Relaxed structures from a DFT study of a Si vacancy near the interface of SiO2 on relaxed Si0.75Ge0.25(001)

They can include metastable forms and reference structures, such as a clean host or a free molecule. Learned potentials proposed many of the starting structures, and made any amorphous part.

A periodic cell (Ge24H4O72Si111, charge -1, net moment 1 μB), relaxed in r2SCAN:
211
Lattice="10.9898 0 0 0 10.9898 0 0.0872 0.6446 30.3031" pbc="T T T"
H 2.747 8.353 0.03
O 10.678 5.224 0.118
O 10.933 0.366 0.314
O 5.307 9.135 0.436
O 3.53 10.969 0.379
Ge 6.633 1.211 0.545
Ge 1.753 7.327 0.559
Si 4.719 4.72 0.714
Si 6.589 6.286 0.735
Si 0.974 1.537 0.822
Si 9.884 10.197 0.82
Si 9.525 4.374 0.887
Si 5.795 8.25 1.739
Si 2.763 0.419 1.802
Si 5.626 2.919 1.942
Si 2.912 5.713 1.907
Si 0.143 8.508 1.947
Si 8.228 0.223 2.075
Si 10.852 2.977 2.185
Si 8.241 5.682 2.258
Si 4.179 1.623 3.272
Si 1.477 4.347 3.272
Si 4.253 7.116 3.259
Si 9.722 7.159 3.338
Si 6.968 9.678 3.292
Si 1.575 9.844 3.25
Si 9.564 1.566 3.499
Si 6.969 4.171 3.474
Ge 5.535 0.133 4.618
Ge 0.107 0.159 4.692
Si 2.839 2.988 4.668
Ge 0.094 5.711 4.684
Ge 5.562 5.664 4.712
Si 2.894 8.472 4.657
Si 8.376 8.467 4.74
Si 8.316 2.928 4.9
Ge 6.909 1.504 6.146
Ge 1.484 1.609 6.091
Si 4.172 4.314 6.115
Si 9.733 4.332 6.144
Ge 1.496 7.114 6.086
Ge 7.02 7.054 6.122
Si 4.2 9.798 6.09
Si 9.718 9.801 6.136
Si 2.857 0.189 7.461
Si 8.352 0.169 7.503
Si 5.548 2.942 7.488
Si 0.099 2.971 7.499
Si 2.835 5.695 7.479
Si 8.41 5.686 7.539
Si 0.091 8.453 7.508
Si 5.584 8.45 7.451
Si 4.194 1.571 8.839
Si 9.704 1.588 8.834
Si 6.999 4.282 8.819
Si 4.2 7.094 8.804
Si 1.482 9.823 8.833
Si 6.972 9.781 8.823
Si 1.484 4.322 8.853
Si 9.769 7.072 8.924
Si 2.847 2.954 10.191
Si 8.385 2.964 10.221
Ge 5.567 5.667 10.156
Si 8.31 8.431 10.2
Si 2.862 8.472 10.186
Ge 0.087 11.193 10.231
Ge 5.593 11.176 10.21
Ge 0.214 5.696 10.357
Si 4.205 4.295 11.535
Ge 7.002 1.595 11.622
Ge 6.899 7.084 11.607
Si 4.207 9.799 11.583
Si 9.661 9.777 11.554
Ge 1.481 1.647 11.653
Si 9.726 4.302 11.652
Ge 1.766 7.069 11.812
Si 8.281 5.656 12.937
Si 11.018 8.383 12.882
Si 5.543 3 12.953
Si 5.334 8.287 12.998
Si 8.347 11.125 12.993
Si 2.863 11.175 12.951
Si 0.174 3.081 13.09
Si 3.528 6.701 14.014
Si 1.334 9.816 14.145
Si 6.889 9.669 14.223
Si 4.24 1.594 14.309
Si 9.699 1.636 14.314
Si 6.84 4.41 14.336
Si 9.671 6.977 14.272
Si 1.667 4.449 14.468
Si 2.543 8.319 15.473
Si 8.25 3.002 15.596
Ge 5.249 5.784 15.615
Si 8.29 8.354 15.598
Ge 5.656 11.118 15.628
Ge 11.026 11.147 15.657
Si 2.793 2.786 15.776
Ge 0.054 5.689 15.81
Ge 3.721 10.023 16.624
Si 2.008 0.742 16.841
Si 10.048 9.329 16.83
Si 0.796 7.692 16.947
Si 7.081 1.547 16.97
Si 6.773 7.223 17.023
Ge 9.69 4.119 17.145
Si 4.175 4.204 17.075
H 10.671 3.058 17.654
O 8.305 0.961 17.934
O 7.407 6.074 17.998
O 6.256 8.367 18.113
H 3.905 9.595 18.071
Si 5.451 2.607 18.245
O 3.234 5.031 18.202
O 9.674 9.749 18.394
O 1.86 0.591 18.515
O 1.049 7.585 18.605
O 4.327 1.478 18.668
Si 8.63 5.415 18.837
Si 8.777 10.909 19.068
O 0.793 5.08 19.286
Si 2.888 1.477 19.399
O 2.175 2.912 19.379
Si 2.286 4.493 19.398
O 9.668 6.576 19.351
Si 0.277 6.582 19.61
Si 6.396 9.013 19.587
O 6.081 3.076 19.673
O 7.418 10.257 19.668
O 4.945 9.536 20.127
O 9.648 0.665 20.236
O 7.99 4.779 20.201
Si 6.572 4.194 20.705
O 6.916 7.918 20.687
O 5.443 5.348 20.802
O 3.152 1.057 20.933
O 2.863 4.885 20.855
O 3.706 7.344 20.855
O 0.636 6.891 21.156
Si 4.137 8.822 21.342
Si 4.028 5.849 21.376
Si 10.252 11.294 21.696
O 2.836 9.64 21.823
O 0.852 0.504 21.921
O 9.984 9.72 21.913
O 6.761 3.463 22.13
Si 2.431 11.194 22.089
Si 6.69 7.978 22.294
O 5.219 8.63 22.56
Si 0.376 6.614 22.717
O 9.47 1.139 22.838
O 6.834 6.495 22.9
O 4.01 5.822 22.991
O 7.786 8.89 23.034
O 10.868 5.122 23.115
O 10.084 7.474 23.16
Si 9.388 8.906 23.159
O 2.974 0.581 23.567
Si 6.338 3.084 23.634
O 1.71 6.948 23.586
O 4.993 2.208 23.708
Si 9.056 1.831 24.236
Si 3.064 6.307 24.212
O 7.489 2.161 24.262
O 9.903 3.17 24.431
Si 10.005 4.764 24.442
Si 7.002 5.855 24.377
O 6.164 4.469 24.467
Si 3.933 1.379 24.599
O 8.555 5.471 24.552
O 9.725 9.523 24.58
O 2.769 5.024 25.134
O 3.844 7.4 25.118
O 3.029 2.439 25.41
O 9.338 0.905 25.523
O 6.444 6.943 25.454
O 4.66 11.426 25.713
O 10.813 5.216 25.764
Si 9.996 10.463 25.821
O 0.611 10.595 25.992
Si 3.152 3.854 26.164
Si 5.082 7.514 26.165
O 5.176 9.051 26.667
O 4.595 4.045 26.868
Si 4.474 10.473 27.027
O 9.362 9.81 27.161
O 2.883 10.3 27.269
O 2.14 3.873 27.395
Si 10.569 5.168 27.352
Si 1.387 10.855 27.388
O 4.833 6.591 27.471
O 1.261 1.429 27.716
O 9.078 5.697 27.705
O 10.694 3.648 27.949
Si 5.135 5.08 27.986
O 0.675 6.178 28.011
O 6.711 4.74 28.103
Si 1.144 2.942 28.232
O 5.059 11.078 28.432
O 0.611 10.01 28.53
Si 10.044 9.524 28.597
Si 7.95 5.465 28.836
O 10.097 7.98 29.02
O 4.451 4.932 29.447
Si 0.341 6.975 29.391
O 7.376 6.842 29.51
H 7.445 2.387 29.621
O 9.24 10.324 29.74
O 1.552 2.988 29.786
O 8.57 4.512 30.009
Si 5.086 11.228 30.076

A periodic cell (Ge24H4O72Si111, charge +1, net moment 1 μB), relaxed in r2SCAN:
211
Lattice="10.9898 0 0 0 10.9898 0 0.0872 0.6446 30.3031" pbc="T T T"
H 2.754 8.354 0.041
O 10.68 5.232 0.135
O 10.927 0.37 0.317
O 5.3 9.139 0.441
O 3.527 10.968 0.38
Ge 6.626 1.209 0.533
Ge 1.75 7.325 0.543
Si 4.707 4.715 0.702
Si 6.581 6.279 0.722
Si 0.966 1.543 0.818
Si 9.877 10.195 0.797
Si 9.52 4.374 0.879
Si 5.789 8.245 1.73
Si 2.756 0.419 1.791
Si 5.619 2.915 1.93
Si 2.9 5.712 1.899
Si 0.137 8.505 1.928
Si 8.219 0.219 2.059
Si 10.839 2.975 2.185
Si 8.231 5.68 2.251
Si 4.24 7.116 3.249
Si 1.565 9.84 3.235
Si 4.171 1.623 3.26
Si 1.464 4.341 3.264
Si 9.714 7.158 3.32
Si 6.964 9.676 3.282
Si 9.55 1.56 3.488
Si 6.957 4.169 3.46
Ge 5.524 0.13 4.603
Si 2.884 8.475 4.646
Ge 0.095 0.151 4.674
Si 2.827 2.979 4.659
Ge 0.079 5.707 4.671
Ge 5.548 5.661 4.693
Si 8.371 8.464 4.727
Si 8.301 2.925 4.887
Ge 6.897 1.497 6.13
Ge 1.469 1.593 6.079
Si 4.159 4.312 6.094
Si 9.716 4.325 6.129
Ge 1.488 7.107 6.062
Ge 7.007 7.052 6.099
Si 4.193 9.803 6.082
Si 9.713 9.795 6.121
Si 5.581 8.451 7.432
Si 2.84 0.182 7.466
Si 8.342 0.163 7.486
Si 5.528 2.945 7.468
Si 0.081 2.957 7.479
Si 2.824 5.69 7.459
Si 8.387 5.683 7.524
Si 0.09 8.439 7.489
Si 4.189 1.581 8.83
Si 9.693 1.573 8.816
Si 1.467 4.316 8.82
Si 6.984 4.262 8.799
Si 4.195 7.09 8.773
Si 1.474 9.791 8.833
Si 6.968 9.779 8.805
Si 9.756 7.068 8.895
Ge 5.568 5.695 10.146
Si 8.359 2.946 10.198
Si 2.802 2.962 10.197
Si 2.877 8.439 10.196
Si 8.321 8.434 10.179
Ge 0.079 11.169 10.207
Ge 5.583 11.18 10.183
Ge 0.173 5.656 10.323
Si 4.27 4.244 11.474
Si 9.673 9.762 11.544
Ge 1.464 1.602 11.635
Ge 6.984 1.582 11.602
Si 9.687 4.276 11.627
Ge 6.942 7.078 11.588
Si 4.205 9.814 11.56
Ge 1.712 7.018 11.763
Si 8.284 5.641 12.935
Si 5.463 8.399 12.945
Si 11.024 8.361 12.908
Si 2.862 11.164 12.944
Si 0.042 2.941 13.032
Si 5.536 3 12.994
Si 8.335 11.106 12.99
Si 3.873 6.998 14.054
Si 1.35 9.807 14.148
Si 4.234 1.565 14.311
Si 9.639 1.567 14.346
Si 6.861 4.407 14.35
Si 9.666 6.956 14.277
Si 6.939 9.694 14.279
Si 1.377 4.143 14.545
Si 2.589 8.366 15.496
Si 8.252 2.997 15.622
Ge 5.305 5.785 15.648
Si 8.313 8.332 15.624
Ge 5.662 11.131 15.658
Ge 11.031 11.116 15.666
Si 2.793 2.737 15.789
Ge 11.024 5.684 15.823
Ge 3.747 10.047 16.681
Si 1.996 0.718 16.882
Si 10.078 9.297 16.852
Si 7.088 1.551 17.003
Si 0.847 7.664 16.957
Si 4.148 4.209 17.06
Si 6.803 7.222 17.07
Ge 9.696 4.096 17.183
H 10.693 3.031 17.647
O 8.334 0.94 17.908
O 7.428 6.047 18.007
O 6.274 8.36 18.136
H 3.934 9.598 18.117
O 3.208 5.042 18.161
Si 5.442 2.615 18.258
O 9.694 9.733 18.397
O 1.855 0.589 18.542
O 1.081 7.561 18.602
O 4.317 1.487 18.667
Si 8.645 5.413 18.878
Si 8.799 10.905 19.073
O 2.18 2.921 19.342
O 0.79 5.074 19.274
O 9.686 6.586 19.337
Si 2.885 1.486 19.426
Si 2.288 4.502 19.389
Si 0.293 6.577 19.628
Si 6.411 9.021 19.618
O 7.427 10.271 19.648
O 6.068 3.131 19.656
O 4.956 9.544 20.132
O 9.669 0.673 20.218
O 8.004 4.777 20.226
Si 6.565 4.218 20.727
O 6.945 7.94 20.714
O 2.89 4.893 20.826
O 5.456 5.389 20.799
O 3.705 7.362 20.85
O 3.146 1.084 20.954
O 0.658 6.878 21.162
Si 4.034 5.871 21.38
Si 4.141 8.834 21.354
Si 10.247 11.294 21.697
O 2.84 9.657 21.814
O 0.846 0.501 21.919
O 9.96 9.719 21.883
O 6.728 3.461 22.13
Si 2.425 11.202 22.108
Si 6.7 7.992 22.326
O 5.224 8.641 22.566
Si 0.375 6.609 22.73
O 9.45 1.139 22.822
O 6.836 6.502 22.912
O 3.997 5.828 22.987
O 10.873 5.115 23.117
O 10.065 7.464 23.12
O 7.79 8.906 23.072
Si 9.398 8.909 23.152
O 2.963 0.581 23.582
Si 6.32 3.086 23.645
O 1.705 6.956 23.596
O 4.972 2.216 23.718
Si 9.042 1.824 24.229
Si 3.06 6.311 24.221
O 7.478 2.164 24.254
O 9.902 3.155 24.425
Si 10.005 4.748 24.443
Si 7.006 5.855 24.389
O 6.156 4.476 24.469
Si 3.92 1.382 24.615
O 8.558 5.46 24.551
O 9.814 9.52 24.553
O 2.763 5.023 25.132
O 3.851 7.398 25.119
O 3.01 2.436 25.425
O 9.31 0.881 25.504
O 6.452 6.942 25.467
O 4.655 11.427 25.72
O 10.814 5.199 25.764
Si 10.013 10.463 25.808
O 0.619 10.643 26.005
Si 3.142 3.856 26.167
Si 5.086 7.514 26.171
O 5.182 9.051 26.671
O 4.591 4.043 26.863
Si 4.473 10.468 27.026
O 9.374 9.787 27.137
Si 10.566 5.155 27.35
O 2.885 10.288 27.282
O 2.139 3.887 27.407
Si 1.397 10.861 27.404
O 4.832 6.591 27.478
O 9.075 5.689 27.703
O 1.296 1.429 27.767
O 10.693 3.64 27.957
Si 5.128 5.077 27.98
O 0.666 6.171 28.013
O 6.702 4.731 28.111
Si 1.15 2.95 28.243
O 5.061 11.077 28.432
O 0.609 10.004 28.533
Si 10.042 9.517 28.579
Si 7.945 5.459 28.828
O 10.087 7.979 29.029
O 4.44 4.928 29.445
Si 0.329 6.971 29.384
O 7.373 6.837 29.509
H 7.449 2.395 29.623
O 9.234 10.327 29.721
O 1.545 3.018 29.805
O 8.566 4.511 30.009
Si 5.08 11.226 30.066

A periodic cell (Ge24H4O72Si111, charge +1, net moment 1 μB), relaxed in r2SCAN:
211
Lattice="10.9898 0 0 0 10.9898 0 0.0872 0.6446 30.3031" pbc="T T T"
H 2.733 8.315 0.072
O 10.588 5.267 0.172
O 10.925 0.365 0.309
O 5.265 9.09 0.448
O 3.486 10.916 0.401
Ge 6.587 1.164 0.543
Ge 1.722 7.291 0.57
Si 4.681 4.668 0.705
Si 6.558 6.23 0.739
Si 9.869 10.181 0.764
Si 0.953 1.534 0.854
Si 9.482 4.341 0.914
Si 5.758 8.193 1.735
Si 2.721 0.367 1.816
Si 5.579 2.863 1.94
Si 2.865 5.654 1.9
Si 0.095 8.471 1.927
Si 8.196 0.166 2.044
Si 10.802 2.939 2.216
Si 8.179 5.621 2.292
Si 1.524 9.783 3.249
Si 4.143 1.562 3.279
Si 1.438 4.291 3.283
Si 4.204 7.045 3.254
Si 9.68 7.107 3.327
Si 6.941 9.622 3.278
Si 9.511 1.5 3.494
Si 6.908 4.1 3.485
Ge 5.496 11.049 4.612
Si 2.79 2.911 4.672
Ge 5.488 5.582 4.709
Ge 0.043 5.651 4.68
Si 2.846 8.402 4.651
Si 8.327 8.397 4.735
Ge 0.051 11.076 4.684
Si 8.257 2.848 4.9
Ge 6.862 1.42 6.149
Ge 1.437 1.515 6.083
Si 4.119 4.215 6.128
Si 9.674 4.258 6.128
Ge 1.455 7.034 6.08
Ge 6.944 6.979 6.091
Si 4.158 9.72 6.085
Si 9.676 9.721 6.133
Si 5.485 2.829 7.5
Si 0.044 2.879 7.471
Si 2.785 5.608 7.477
Si 8.307 5.599 7.497
Si 0.048 8.363 7.501
Si 5.53 8.363 7.452
Si 2.804 11.08 7.465
Si 8.3 11.067 7.5
Si 9.668 1.487 8.812
Si 1.434 4.205 8.822
Si 6.914 4.199 8.806
Si 4.158 6.991 8.809
Si 1.454 9.705 8.846
Si 6.932 9.684 8.826
Si 4.142 1.442 8.867
Si 9.658 6.982 8.852
Si 2.796 2.85 10.188
Si 8.301 2.856 10.162
Ge 0.047 5.568 10.214
Ge 5.514 5.579 10.183
Si 2.825 8.333 10.222
Si 8.284 8.355 10.202
Ge 0.048 11.085 10.212
Ge 5.519 10.998 10.252
Ge 1.469 1.489 11.63
Ge 6.988 1.455 11.577
Si 4.123 4.21 11.568
Si 9.656 4.152 11.571
Ge 1.473 6.935 11.637
Ge 6.897 6.986 11.604
Si 9.649 9.687 11.573
Si 4.184 9.578 11.699
Si 5.503 2.856 12.889
Si 8.325 5.609 12.902
Si 10.99 8.305 12.924
Si 11.012 2.856 12.989
Si 2.868 11.049 12.974
Si 8.331 11.052 12.983
Si 2.797 5.482 13.055
Si 5.516 8.183 13.17
Si 7.068 4.08 14.07
Si 1.437 9.636 14.189
Si 4.249 1.485 14.302
Si 9.704 1.456 14.32
Si 9.665 6.91 14.32
Si 6.962 9.669 14.313
Si 1.369 4.173 14.403
Ge 4.171 6.58 14.73
Si 8.34 2.947 15.618
Si 8.359 8.345 15.639
Si 2.793 2.765 15.661
Si 2.702 8.294 15.689
Ge 0.136 11.049 15.66
Ge 5.691 11.114 15.698
Ge 0.086 5.687 15.841
Si 4.115 4.42 16.738
Ge 3.782 10.084 16.773
Si 2.062 0.786 16.858
Si 10.091 9.319 16.891
Si 7.096 1.593 16.992
Si 0.862 7.701 17.027
Ge 9.693 4.175 17.183
Si 6.84 7.485 17.246
H 10.636 3.098 17.729
O 3.184 5.114 17.942
O 8.321 1.045 17.96
Si 5.453 2.85 18.08
O 7.388 6.204 18.096
H 3.994 9.764 18.244
O 6.575 8.706 18.305
O 9.645 9.808 18.404
O 1.903 0.728 18.517
O 4.316 1.753 18.548
O 1.083 7.654 18.675
Si 8.633 5.506 18.885
Si 8.882 11.051 19.115
O 0.824 5.165 19.212
O 2.187 3.06 19.341
Si 2.342 4.634 19.256
Si 2.926 1.648 19.386
O 9.702 6.644 19.364
O 5.966 3.494 19.462
Si 0.307 6.63 19.664
Si 6.587 9.281 19.816
O 7.577 10.541 19.919
O 9.871 0.81 20.16
O 8.046 4.819 20.235
O 5.101 9.759 20.267
O 3.035 5.092 20.623
Si 6.551 4.367 20.674
O 3.218 1.202 20.901
O 5.574 5.63 20.866
O 3.807 7.554 20.866
O 7.086 8.15 20.866
O 0.699 6.859 21.201
Si 4.095 6.045 21.346
Si 4.25 8.997 21.429
Si 10.339 11.396 21.666
O 2.917 9.789 21.828
O 0.926 0.612 21.914
O 10.009 9.824 21.853
O 6.593 3.47 22.002
Si 2.503 11.335 22.082
Si 6.794 8.163 22.469
O 5.294 8.774 22.675
O 9.51 1.244 22.761
Si 0.368 6.646 22.769
O 3.937 5.902 22.94
O 6.935 6.66 23.003
O 10.045 7.522 23.063
O 10.867 5.156 23.169
Si 9.498 9.018 23.155
O 7.883 9.08 23.228
O 3.005 0.685 23.57
Si 6.305 3.166 23.563
O 1.677 7.01 23.66
O 4.981 2.291 23.76
O 7.51 2.283 24.124
Si 9.049 1.872 24.175
Si 3.05 6.34 24.227
O 6.163 4.562 24.372
Si 7.052 5.912 24.43
O 9.947 3.158 24.49
Si 10.032 4.755 24.503
O 10.111 9.585 24.506
Si 3.944 1.438 24.648
O 8.584 5.462 24.621
O 2.759 5.029 25.11
O 3.882 7.385 25.139
O 9.188 0.845 25.405
O 3.011 2.456 25.476
O 6.483 6.941 25.551
O 4.675 11.456 25.731
O 10.853 5.196 25.815
Si 10.06 10.543 25.775
O 0.611 10.93 26.055
Si 3.154 3.893 26.178
Si 5.1 7.519 26.211
O 5.202 9.065 26.671
O 4.624 4.099 26.819
Si 4.473 10.472 27.02
O 9.427 9.797 27.069
O 2.882 10.256 27.215
Si 10.596 5.11 27.398
Si 1.443 10.927 27.435
O 2.199 3.936 27.461
O 4.835 6.617 27.532
O 9.099 5.625 27.746
O 1.514 1.453 27.935
O 10.756 3.586 27.976
Si 5.137 5.087 27.989
O 6.706 4.722 28.117
O 0.683 6.122 28.082
Si 1.242 2.981 28.319
O 5.019 11.063 28.449
Si 10.068 9.527 28.527
O 0.631 10.021 28.503
Si 7.953 5.414 28.857
O 10.101 7.986 28.965
O 4.436 4.885 29.44
Si 0.3 6.964 29.411
O 7.393 6.794 29.545
H 7.391 2.352 29.622
O 9.251 10.331 29.667
O 1.559 3.09 29.897
O 8.55 4.447 30.036
Si 5.04 11.185 30.086

A periodic cell (Ge24H4O72Si111, charge +2), relaxed in r2SCAN:
211
Lattice="10.9898 0 0 0 10.9898 0 0.0872 0.6446 30.3031" pbc="T T T"
H 2.759 8.358 0.059
O 10.676 5.243 0.157
O 10.931 0.369 0.331
O 3.526 10.969 0.389
Ge 6.626 1.209 0.534
Ge 1.75 7.329 0.549
O 5.297 9.142 0.454
Si 4.702 4.717 0.706
Si 6.577 6.279 0.728
Si 0.967 1.547 0.822
Si 9.877 10.196 0.802
Si 9.517 4.378 0.888
Si 5.789 8.247 1.736
Si 2.756 0.421 1.797
Si 5.619 2.914 1.929
Si 2.893 5.71 1.902
Si 0.135 8.504 1.933
Si 8.216 0.219 2.061
Si 10.835 2.976 2.192
Si 8.223 5.68 2.263
Si 1.563 9.837 3.239
Si 4.175 1.621 3.264
Si 1.465 4.338 3.27
Si 4.233 7.108 3.256
Si 9.714 7.155 3.325
Si 6.964 9.675 3.286
Si 9.548 1.557 3.493
Si 6.956 4.162 3.465
Ge 5.524 0.125 4.605
Ge 0.092 0.147 4.674
Si 2.828 2.972 4.66
Ge 5.538 5.648 4.691
Ge 0.074 5.7 4.673
Si 2.881 8.476 4.654
Si 8.367 8.46 4.729
Si 8.3 2.919 4.893
Ge 6.897 1.488 6.134
Ge 1.472 1.585 6.077
Si 4.161 4.29 6.105
Si 9.715 4.322 6.135
Ge 6.989 7.044 6.086
Ge 1.488 7.096 6.062
Si 4.191 9.802 6.09
Si 9.713 9.79 6.121
Si 5.57 8.438 7.432
Si 2.843 0.186 7.473
Si 8.346 0.159 7.483
Si 0.087 2.947 7.475
Si 5.538 2.921 7.476
Si 2.822 5.677 7.458
Si 8.354 5.671 7.502
Si 0.091 8.44 7.482
Si 9.7 1.567 8.816
Si 1.477 4.294 8.824
Si 6.967 4.267 8.809
Si 4.196 7.066 8.78
Si 9.722 7.06 8.848
Si 1.483 9.787 8.831
Si 6.962 9.769 8.798
Si 4.172 1.583 8.861
Si 8.359 2.936 10.179
Si 2.828 2.976 10.227
Ge 0.087 5.624 10.228
Ge 5.537 5.652 10.153
Si 2.859 8.409 10.181
Si 8.345 8.466 10.159
Ge 0.093 11.171 10.204
Ge 5.609 11.169 10.188
Ge 6.986 7.013 11.539
Ge 1.487 1.594 11.637
Ge 7.001 1.589 11.61
Si 4.197 4.333 11.634
Si 9.685 4.255 11.617
Si 4.175 9.78 11.571
Si 9.679 9.783 11.563
Ge 1.532 7.031 11.65
Si 5.774 8.601 12.775
Si 5.581 2.985 12.949
Si 8.311 5.632 12.949
Si 10.996 8.365 12.892
Si 0.088 2.967 13.019
Si 2.893 11.163 12.969
Si 8.403 11.19 12.958
Si 2.843 5.605 13.118
Si 1.44 9.707 14.123
Si 4.287 1.583 14.298
Si 6.817 4.447 14.328
Si 9.686 6.953 14.29
Si 7.052 9.783 14.308
Si 9.696 1.611 14.351
Si 1.464 4.252 14.492
Si 8.255 3.055 15.627
Ge 5.222 5.93 15.631
Si 2.664 8.343 15.62
Si 8.359 8.343 15.632
Ge 0.102 11.079 15.623
Ge 5.709 11.176 15.665
Si 2.846 2.773 15.753
Ge 0.054 5.687 15.844
Ge 3.83 10.065 16.713
Si 2.045 0.742 16.834
Si 10.113 9.316 16.872
Si 7.114 1.599 17.015
Si 0.873 7.656 17.008
Si 4.139 4.277 17.052
Si 6.811 7.289 17.08
Ge 9.701 4.131 17.204
H 10.686 3.051 17.66
O 8.349 0.987 17.925
O 7.427 6.086 17.983
O 6.298 8.422 18.144
O 3.16 5.041 18.157
H 3.998 9.682 18.168
Si 5.455 2.673 18.252
O 9.706 9.78 18.393
O 1.887 0.607 18.483
O 4.304 1.567 18.634
O 1.087 7.567 18.644
Si 8.636 5.458 18.881
Si 8.813 10.946 19.091
O 0.759 5.086 19.305
O 9.678 6.629 19.338
Si 2.879 1.513 19.411
O 2.13 2.926 19.351
Si 2.256 4.506 19.406
Si 6.428 9.058 19.643
O 6.069 3.176 19.651
Si 0.279 6.592 19.668
O 7.441 10.31 19.661
O 4.965 9.566 20.145
O 9.688 0.704 20.232
O 7.995 4.818 20.221
Si 6.564 4.253 20.741
O 6.959 7.963 20.718
O 2.892 4.9 20.822
O 5.452 5.419 20.806
O 3.698 7.378 20.84
O 3.153 1.077 20.922
O 0.647 6.898 21.192
Si 4.024 5.892 21.385
Si 4.142 8.843 21.36
Si 10.259 11.312 21.715
O 2.842 9.669 21.813
O 0.859 0.522 21.915
O 9.968 9.736 21.887
O 6.732 3.479 22.129
Si 2.436 11.216 22.103
Si 6.708 8.004 22.335
O 5.224 8.637 22.567
O 9.463 1.149 22.842
Si 0.369 6.632 22.765
O 6.855 6.514 22.914
O 3.982 5.851 22.989
O 10.874 5.134 23.134
O 10.056 7.485 23.144
O 7.788 8.933 23.071
Si 9.396 8.934 23.162
O 2.98 0.602 23.569
Si 6.327 3.104 23.65
O 1.701 6.984 23.62
O 4.987 2.224 23.718
Si 9.053 1.84 24.249
Si 3.057 6.33 24.236
O 7.493 2.193 24.257
O 9.925 3.164 24.438
Si 7.013 5.867 24.397
O 6.151 4.495 24.465
Si 10.011 4.757 24.461
Si 3.93 1.397 24.616
O 8.559 5.458 24.565
O 9.804 9.556 24.556
O 2.76 5.04 25.142
O 3.86 7.412 25.129
O 3.015 2.453 25.417
O 9.31 0.903 25.529
O 6.46 6.957 25.469
O 4.653 11.439 25.724
O 10.819 5.214 25.779
Si 10.011 10.482 25.822
O 0.618 10.652 26.015
Si 3.143 3.868 26.17
Si 5.096 7.527 26.179
O 5.192 9.064 26.676
O 4.591 4.056 26.865
Si 4.475 10.476 27.029
O 9.374 9.793 27.145
O 2.888 10.29 27.288
O 2.141 3.889 27.411
Si 10.569 5.158 27.364
Si 1.4 10.864 27.413
O 4.845 6.603 27.486
O 9.078 5.693 27.716
O 1.302 1.43 27.781
O 10.695 3.641 27.967
Si 5.13 5.086 27.984
O 0.67 6.169 28.034
O 6.702 4.732 28.122
Si 1.154 2.953 28.248
O 5.06 11.084 28.439
O 0.611 10.005 28.541
Si 10.044 9.521 28.585
Si 7.945 5.46 28.835
O 10.086 7.982 29.04
O 4.438 4.936 29.449
Si 0.326 6.975 29.396
O 7.373 6.838 29.521
H 7.453 2.397 29.628
O 9.235 10.329 29.729
O 1.546 3.024 29.813
O 8.565 4.513 30.02
Si 5.077 11.228 30.07
